Computed values

Within MACE-MPA-0 (machine-learned potential), ordered Na0.5Li0.5Ta0.5Nb0.5O3 (C2, monoclinic) (remark: doubtful: the cell and its end members may not have kept one structure) is found to have a ΔE_mix vs. C2 Li2TaNbO6 and C2 Na2TaNbO6 of 1.243 meV atom⁻¹.